{"compound": "Ta2Mn", "space_group": "I4/mmm", "system": "(001) surface, 4.8 Å film", "method": "HSE", "remark": "doubtful: it includes the strain energy of another functional's geometry", "surface formation energy [J m⁻²]": 3.40}